Calculated properties

## iron orthovanadate (F222)
HSE06 results
total magnetic moment per atom: 0.00 Bohr magnetons per atom

## VSnHf2O8 (Cmm2)
r2SCAN results
remark: doubtful
hole effective mass (harmonic mean over directions): 2.630 m0

## MgCdZn2S4 (P-42m)
LDA results
heat of formation: -0.98 eV per atom

## Cs2KCuF6 (Fm-3m), -1.6% biaxial strain in the (111) plane
HSE12 results
total magnetic moment per atom: 0.20 Bohr magnetons per atom